Computed values

amorphous phase of InGaZnO4 (270 K/ps quench), O atom (bonded to 1 In, 1 Ga and 1 Zn; 2.57 Å from the defect) at an O vacancy holding one H (charge -1; as H on metal; the missing O was bonded to 2 In, 1 Ga and 1 Zn; nearest metals Ga at 1.8 Å, Zn at 1.9 Å, In at 2.3 Å, In at 3.5 Å and In at 3.6 Å)
functional: LAK on r²SCAN geometries
remark: such values missed their lab check; a learned potential made the glass; metals trap two of the electrons, and in HSE06 such forms are almost never as stable as charge +1; includes a lasting rearrangement of the glass
quadrupole coupling C_Q of ¹⁷O: 4.70 MHz